Simulation summary

Task: estimate the transition-state theory on r2SCAN+rVV10 result for the reaction Al-O + NH3 → Al-NH2 + H-O of one molecule with one Al-O bond in Al2SiO5 in non-crystalline form (attack at the Al of one AlO4 unit, 1.8 Å bond taken as typical, leaving O shared by 3 Al at 123° and 127° to this bond) (remark: not checked against measurements; a learned potential made the glass; other bonds change too; includes the molecule's move from another atom, where it may react more easily; the attacked bond doesn't fully break; no tunnelling or back reaction).
Answer: log10 of the prefactor in s⁻¹ (including the zero-point term, 25 °C) 15.3, log10 of the prefactor in s⁻¹ (including the zero-point term, 400 °C) 14.2 and log10 of the prefactor in s⁻¹ (including the zero-point term, 900 °C) 13.9

Task: estimate the transition-state theory on r2SCAN+rVV10 result for the reaction Si-Si + HCl → Si-Cl + H-Si of one molecule with one Si-Si bond in SiOₓ (amorphous, x = 1.75, cell formula Si40O70) (cleaving one typical 2.34 Å bond, attacked Si center with 3 O and 1 Si ligands, leaving Si with 3 O and 1 Si, angles to the bond at the leaving atom 102°, 115° and 120°) (remark: not checked against measurements; the glass is a bond-switching model; other bonds change too; the highest of 2 saddles; no tunnelling or back reaction).
Answer: log10 of the prefactor in s⁻¹ (including the zero-point term, 25 °C) 12.2, log10 of the rate constant in s⁻¹ (once the molecule is beside the bond, 400 °C) 0.3, log10 of the rate per bond in s⁻¹ (in equilibrium with the gas at 1 bar, 400 °C) -4.8, log10 of the prefactor in s⁻¹ (including the zero-point term, 400 °C) 11.9, log10 of the rate constant in s⁻¹ (once the molecule is beside the bond, 900 °C) 5.1 and log10 of the rate per bond in s⁻¹ (in equilibrium with the gas at 1 bar, 900 °C) -0.4

Task: estimate the transition-state theory on r2SCAN+rVV10 result for the reaction Si-Si + HCl → Si-Cl + H-Si of one molecule with one Si-Si bond in silicon-rich hydrogenated amorphous silicon nitride (SiN:H) with 13% H (modelled as Si52N56H16) (at one 2.28 Å bond picked as typical, with the attacked Si bonded to 2 N and 2 Si, and the leaving Si to 2 N and 2 Si at angles of 86°, 102° and 119° to the bond) (remark: not checked against measurements; the glass is a bond-switching model; other bonds change too; the highest of 2 saddles; the attacked bond doesn't fully break; no tunnelling or back reaction).
Answer: log10 of the prefactor in s⁻¹ (including the zero-point term, 25 °C) 14.0, log10 of the rate constant in s⁻¹ (once the molecule is beside the bond, 400 °C) 5.0, log10 of the rate per bond in s⁻¹ (in equilibrium with the gas at 1 bar, 400 °C) -4.7, log10 of the prefactor in s⁻¹ (including the zero-point term, 400 °C) 13.5, log10 of the rate constant in s⁻¹ (once the molecule is beside the bond, 900 °C) 8.4 and log10 of the rate per bond in s⁻¹ (in equilibrium with the gas at 1 bar, 900 °C) -0.2

Task: estimate the transition-state theory on r2SCAN+rVV10 result for the reaction La-O + H2 → La-H + H-O of one molecule with one La-O bond in LaAlO3 in non-crystalline form (at one 2.22 Å bond selected for low product energy, attacked La coordinated by 6 O, leaving O by 3 La, La–O–La angles of 118° and 127° to the breaking bond) (remark: not checked against measurements; a learned potential made the glass; the attacked bond doesn't fully break; no tunnelling or back reaction).
Answer: log10 of the prefactor in s⁻¹ (including the zero-point term, 25 °C) 13.7, log10 of the prefactor in s⁻¹ (including the zero-point term, 400 °C) 13.1 and log10 of the prefactor in s⁻¹ (including the zero-point term, 900 °C) 12.9

Task: estimate the transition-state theory on r2SCAN+rVV10 result for the reaction Y-O + NH3 → Y-NH2 + H-O of one molecule with one Y-O bond in Y2O3 in non-crystalline form (for cleavage of one 2.19 Å bond selected for a low transition-state energy, where the attacked Y has 6 O neighbors and the departing O has 3 Y neighbors, with angles of 113° and 124° to the bond at that O) (remark: not checked against measurements; a learned potential made the glass; other bonds change too; the attacked bond doesn't fully break; no tunnelling or back reaction).
Answer: log10 of the prefactor in s⁻¹ (including the zero-point term, 25 °C) 15.1, log10 of the prefactor in s⁻¹ (including the zero-point term, 400 °C) 14.0 and log10 of the prefactor in s⁻¹ (including the zero-point term, 900 °C) 13.7

Task: estimate the transition-state theory on r2SCAN+rVV10 result for the reaction Si-O + NH3 → Si-NH2 + H-O of one molecule with one Si-O bond in La2Si2O7 in non-crystalline form (attack on the Si of one SiO4 unit, at a 1.64 Å bond selected for a low-lying product, leaving O shared by 1 Si and 2 La at 86° and 165° to that bond) (remark: not checked against measurements; a learned potential made the glass; other bonds change too; includes the molecule's move from another atom, where it may react more easily; rough, as the saddle's unstable mode wasn't resolved; no tunnelling or back reaction).
Answer: log10 of the prefactor in s⁻¹ (including the zero-point term, 25 °C) 12.1, log10 of the prefactor in s⁻¹ (including the zero-point term, 400 °C) 12.0 and log10 of the prefactor in s⁻¹ (including the zero-point term, 900 °C) 11.9

Task: estimate the transition-state theory on r2SCAN+rVV10 result for the reaction C=C + NH3 → C(NH2)-CH of one molecule with one C=C bond in hydrogen-containing amorphous carbon (36 at.% H, cell formula C96H54) (at one 1.35 Å bond picked for a low transition state and for a low product, with the attacked C bonded to 1 H and 2 C, and the double bond's other C to 1 H and 2 C at angles of 118° and 126° to the bond) (remark: not checked against measurements; the glass is a bond-switching model; no tunnelling or back reaction).
Answer: log10 of the prefactor in s⁻¹ (including the zero-point term, 900 °C) 11.4

Q: What does transition-state theory on r2SCAN+rVV10 give for the reaction P=O + H2 → P(H)-OH of one molecule with one P=O bond in BPSG with an atomic ratio B:P:Si = 3:2:14 (modeled as Si28B6P4O75) (at one representative 1.45 Å bond, attacked P with P–O bond lengths of 1.45, 1.57, 1.57 and 1.58 Å, double-bonded O bound to 1 P) (remark: not checked against measurements; the glass is a bond-switching model; no tunnelling or back reaction)?
A: The log10 of the prefactor in s⁻¹ (including the zero-point term, 25 °C) is 11.3, the log10 of the rate constant in s⁻¹ (once the molecule is beside the bond, 400 °C) is -6.0, the log10 of the rate per bond in s⁻¹ (in equilibrium with the gas at 1 bar, 400 °C) is -9.9, the log10 of the prefactor in s⁻¹ (including the zero-point term, 400 °C) is 11.0, the log10 of the rate constant in s⁻¹ (once the molecule is beside the bond, 900 °C) is 1.1 and the log10 of the rate per bond in s⁻¹ (in equilibrium with the gas at 1 bar, 900 °C) is -2.9.